DFT results

Calculations on Pd2Te3Se [P6_3mc] with DFT-r2SCAN yield a magnetic moment of 0.0 μB per atom.
Calculations on Y5TaWO12 [C2] with DFT-r2SCAN yield a magnetic moment of 0.0 μB per atom.